Simulation summary

* β-Si3N4(0001) surface with 6.0 NH2/nm² and 6.0 NH/nm², reaction N-AlEt2* + NH3 + NH3 → N-AlEt(NH2)* + C2H6 + NH3 (co-reactant's ligand exchange; following N-H* + AlEt3 → N-AlEt2* + C2H6; the grafted Al is bonded to one N and two NH2 of the surface), 1.50 nm² cell: transition-state theory on HSE06-D3(BJ)//r2SCAN+rVV10 (remark: r2SCAN+rVV10 missed its lab check on barriers; other bonds change too) log10 of the rate constant of crossing the barrier in s⁻¹ (from the adsorbed state, 100 °C) -4.4, log10 of the rate constant of crossing the barrier in s⁻¹ (from the adsorbed state, 200 °C) -0.9, log10 of the rate constant of crossing the barrier in s⁻¹ (from the adsorbed state, 300 °C) 1.4, log10 of the rate constant of crossing the barrier in s⁻¹ (from the adsorbed state, 400 °C) 3.0
* α-cristobalite SiO2(101) with a single-silanol density of 4.9 nm⁻², reaction O-SiH2(NEt2)* + H2O → O-SiH(NEt2)(OH)* + H2 (co-reactant's ligand exchange; following O-H* + SiH2(NEt2)2 → O-SiH2(NEt2)* + HNEt2; the grafted Si is bonded to one O of the surface), 1.63 nm² cell: transition-state theory on r2SCAN+rVV10 (remark: this method missed its lab check on barriers; a higher saddle may lie on the way) log10 of the rate constant of crossing the barrier in s⁻¹ (from the adsorbed state, 300 °C) 0.0, log10 of the rate constant of crossing the barrier in s⁻¹ (from the adsorbed state, 400 °C) 1.7
* silicon (100) surface in the 2×1 reconstruction with one hydrogen atom at each end of every dimer, etch step (*Si)2(*SiH)SiH + HCl(g) → (*Si)2SiHCl + *SiH2 (HCl breaking the Si-Si dimer bond; biaxially strained by +2%), 1.23 nm² cell: transition-state theory on rev-vdW-DF2//r2SCAN+rVV10 (remark: r2SCAN+rVV10 missed its lab check on barriers) log10 of the rate constant of crossing the barrier in s⁻¹ (from the adsorbed state, 25 °C) -8.4, log10 of the rate constant of crossing the barrier in s⁻¹ (from the adsorbed state, 250 °C) 0.3
* fluorinated α-Al2O3(0001), with 10.2 F per nm², ligand transfer F* + Zn(CH3)2 → CH3* + ZnF(CH3), which hands CH3 to a top Al atom (originally bonded to 2 O and 2 F), 1.37 nm² cell: transition-state theory on HSE06-D3(BJ)//r2SCAN+rVV10 (remark: r2SCAN+rVV10 missed its lab check on barriers; the products lie above the transition state; the starting site has a lower form) log10 of the rate constant of crossing the barrier in s⁻¹ (from the adsorbed state, 150 °C) 10.7, log10 of the rate constant of crossing the barrier in s⁻¹ (from the adsorbed state, 250 °C) 10.9, log10 of the rate constant of crossing the barrier in s⁻¹ (from the adsorbed state, 350 °C) 11.1
* H/Ge(111) at a coverage of one H on every top-layer Ge atom, etch step (*Ge)SiH(OH)2 + HF(g) + H2O(g) → *GeH + H2O(g) + SiHF(OH)2(g) (HF breaking the last Si-Ge back bond, with H2O as the proton's relay), 1.25 nm² cell: transition-state theory on rev-vdW-DF2//r2SCAN+rVV10 (remark: r2SCAN+rVV10 missed its lab check on barriers) log10 of the rate constant of crossing the barrier in s⁻¹ (from the adsorbed state, 25 °C) -4.3, log10 of the rate constant of crossing the barrier in s⁻¹ (from the adsorbed state, 250 °C) 2.3, log10 of the rate constant of crossing the barrier in s⁻¹ (from the adsorbed state, 600 °C) 5.8